Computed values

We ran r²SCAN+rVV10 on Cs4CaBr6 [R-3c] and found that its electron effective mass is 0.41 m_e.
We ran DFT-r2SCAN on Sn3SbF9 [Pbcm] and found that its electron effective mass is 1.00 m_e.
We ran r²SCAN+rVV10 on Ge2OBr2 [C2/m] and found that its electron effective mass is 0.70 m_e.
When LiAl(PO4)(OH) [P-1] is calculated with DFT-r2SCAN, the electron effective mass is 0.52 m_e.
When Si2C3H6Cl4 [P-1] is calculated with r²SCAN+rVV10, the electron effective mass is 1.50 m_e.
When LiInNpCl6 [P-31c] is calculated with r²SCAN+rVV10, the electron effective mass is 24.00 m_e.
When KNaS2O7 [P-1] is calculated with DFT-r2SCAN, the electron effective mass is 0.59 m_e.
We ran r²SCAN+rVV10 on C5H9FN2O3 [P212121] and found that its electron effective mass is 2.50 m_e.
We ran r²SCAN+U on V2O3F [Amm2] and found that its electron effective mass is 3.20 m_e.
When C16H10AgClN4O6 [P-1] is calculated with r²SCAN+rVV10, the electron effective mass is 15.00 m_e.
When ScH2I3 [P63/mmc] is calculated with r²SCAN+rVV10, the electron effective mass is 0.91 m_e.
We ran r²SCAN+rVV10 on K3HoY2Se6 [C2/m] and found that its electron effective mass is 0.53 m_e.
When Rb2LiPbBr5 [Cmc21] is calculated with r²SCAN+rVV10, the electron effective mass is 0.81 m_e.
When HfH2Te [R3m] is calculated with DFT-r2SCAN, the electron effective mass is 0.32 m_e.
When LiInO2 [I41/amd] is calculated with DFT-r2SCAN, the electron effective mass is 0.31 m_e.
We ran DFT-r2SCAN on CsK2F3 [P-3m1] and found that its electron effective mass is 0.51 m_e.